Computed values

Hf3PtCu2Zn3 (space group P-62m) by r²SCAN → number of electrons in occupied 3d states per Zn atom 9.9, zinc 3d band centre (filled states only, Fermi level at zero) -7.30 eV
CuBeP (copper beryllium phosphide) (space group P4/nmm, tetragonal) by r2SCAN shifted to the HSE06 gap → theoretical absorption threshold measured from the band-gap energy 0.77 eV, threshold energy for direct absorption of 10 per micrometer 2.58 eV, linear absorption coefficient (direct transitions, 589 nm) 1.8 per μm, ideal solar cell efficiency for a 0.5 μm thick absorber with direct absorption only 12.8 %
ordered SnSe1.5S0.5 (space group P-1, triclinic) by r2SCAN+rVV10 → number of electrons in occupied 5s states per Sn atom 1.2, Sn 5s-band center vs. VBM (occupied states) -7.48 eV, number of electrons in occupied 5p states per Sn atom 2.1, number of electrons in occupied 4p states per Se atom 4.4, Se 4p-band center vs. VBM (occupied states) -1.91 eV, number of electrons in occupied 3p states per S atom 4.6
ordered Sr3.5Ca0.5PdO6 (space group R32, rhombohedral) by r²SCAN → energy separation between the two highest valence bands 0.22 eV
C8H12Br4CuN6 (space group P21/c, monoclinic) by r2SCAN+rVV10 → net spin moment 0.00 μB per atom
YPdPtSn intermetallic (space group F-43m, cubic) by r²SCAN → number of electrons in occupied 5s states per Sn atom 1.4, tin 5s band centre (filled states only, Fermi level at zero) -8.03 eV, number of electrons in occupied 5p states per Sn atom 2.8, tin 5p band centre (filled states only, Fermi level at zero) -3.51 eV
HfTiCoRh intermetallic (space group F-43m, cubic) by r²SCAN → N_5d(E_F) of Hf in states/(eV·Hf atom) 0.55, N_3d(E_F) of Ti in states/(eV·Ti atom) 1.11, N_3d(E_F) of Co in states/(eV·Co atom) 0.21, N_4d(E_F) of Rh in states/(eV·Rh atom) 0.32
Co4AuAl5 (space group P4/mmm) by r²SCAN → shortest Co–Al distance 2.44 Å, shortest Au–Al distance 2.80 Å
La3Mg3Pt2In intermetallic (space group P-62m, hexagonal) by r²SCAN → interband contribution to ε_2 at 3 eV 8.8, interband contribution to ε_2 at 5 eV 6.6
Ag2Zn(CO3)2 (space group C2/m, monoclinic) by HSE06 → theoretical band-gap energy 3.12 eV
CaYIn2 intermetallic (space group Fm-3m, cubic) by r²SCAN → wavelength of the dip in R(λ) 720 nm, dip reflectivity R_dip 49 %
ordered YNi2Sn0.5Ge1.5 (space group P-4m2, tetragonal) by r²SCAN → ΔE_f -0.64 eV per atom
BaTiF5 (space group C2/c) by r2SCAN+U → incompressibility 52 GPa
Ni2Ir intermetallic (space group C2/m, monoclinic) by r²SCAN → Fermi-level DOS including spin-orbit effects 1.19 per eV per atom, cohesive energy including spin-orbit coupling 5.13 eV per atom
Sr4N2F5 (space group Immm) by r²SCAN → ΔE_f -3.00 eV per atom
V3PdPt4 (space group Pmmm) by r²SCAN → mean Bader charge on vanadium atoms 1.21 e, mean Bader charge on palladium atoms -0.21 e, mean Bader charge on platinum atoms -0.86 e
HfZr2Au intermetallic (space group P4mm, tetragonal) by r²SCAN → N_5d(E_F) of Hf in states/(eV·Hf atom) 0.64, N_4d(E_F) of Zr in states/(eV·Zr atom) 0.66, N_5d(E_F) of Au in states/(eV·Au atom) 0.049
LiAuAl (space group P63/mmc) by r²SCAN → CIE 1976 lightness 90, CIE 1976 a* coordinate -3, CIELAB b* 10, C* 10
CsZnRuF6 (cesium zinc ruthenium fluoride) (space group Imma, orthorhombic) by r²SCAN → shortest Zn–F distance 1.96 Å, shortest Ru–F distance 1.98 Å, shortest Cs–F distance 3.16 Å
Ra2Ag5CmS6 (space group C2/m, monoclinic) by r2SCAN shifted to the HSE06 gap → theoretical absorption threshold measured from the band-gap energy 0.23 eV, threshold energy for direct absorption of 10 per micrometer 3.21 eV, linear absorption coefficient (direct transitions, 589 nm) 0.00 per μm, ideal solar cell efficiency for a 0.5 μm thick absorber with direct absorption only 13.2 %
CaMgIn2 intermetallic (space group P4/mmm, tetragonal) by r²SCAN → spectral width of the hyperbolic regime 0.00 eV, mean imaginary dielectric constant ε₂ due to interband transitions at wavelengths of 800 to 2500 nm 36
Ga6Al7 intermetallic (space group C2/m, monoclinic) by r²SCAN → interband contribution to ε_2 at 3 eV 6.4, interband contribution to ε_2 at 5 eV 1.4
NaP7 (space group I41/acd) by r²SCAN → average Bader volume of Na 10.9 Å^3, average Bader volume of P 24.8 Å^3
Mg4Ag3In2 (space group C2/m) by r²SCAN → ΔE_f -0.13 eV per atom
Y3Pd7Ge4 (yttrium palladium germanide) (space group C2/m, monoclinic) by r²SCAN → interband contribution to ε_2 at 0.5 eV 79, interband contribution to ε_2 at 0.75 eV 58, interband contribution to ε_2 at 1 eV 35, interband contribution to ε_2 at 1.25 eV 24, interband contribution to ε_2 at 1.5 eV 20, interband contribution to ε_2 at 2 eV 16
Sc2MgSiC (space group P4/mmm, tetragonal) by r²SCAN → N_3d(E_F) of Sc in states/(eV·Sc atom) 0.15, N_3p(E_F) of Si in states/(eV·Si atom) 0.070, N_2p(E_F) of C in states/(eV·C atom) 0.044
Cs3LaBi2Se6 (cesium lanthanum bismuth selenide) (space group C2/m, monoclinic) by r2SCAN+rVV10 → shortest Bi–Se distance 2.97 Å, shortest La–Se distance 3.03 Å, shortest Cs–Se distance 3.55 Å
Ba4CaInAl5 intermetallic (space group P-6m2, hexagonal) by r²SCAN → number of electrons in occupied 3p states per Al atom 2.6, aluminum 3p band centre (filled states only, Fermi level at zero) -2.25 eV
Ca2RhPtGe4 (space group Amm2) by r²SCAN → elastic stiffness constant C11 112 GPa, elastic stiffness constant C12 101 GPa, elastic stiffness constant C13 32.4 GPa, elastic stiffness constant C22 167 GPa, elastic stiffness constant C23 51.9 GPa, elastic stiffness constant C33 87.6 GPa
CaIrIn6 (space group P4/mmm) by r²SCAN → average Bader volume of Ca 17.3 Å^3, average Bader volume of Ir 25.2 Å^3, average Bader volume of In 26.4 Å^3
SrAcAgSe3 (space group P21/m) by r2SCAN+rVV10 → cell volume per atom 29.6 Å3/atom
Mg2O(SO4) (space group C2/m, monoclinic) by r²SCAN → linear pressure coefficient of E_g 8.0 meV/GPa, theoretical band gap volume deformation potential -0.41 eV, theoretical rate of change of the minimum vertical gap with the natural logarithm of volume -0.44 eV, bulk modulus 52.1 GPa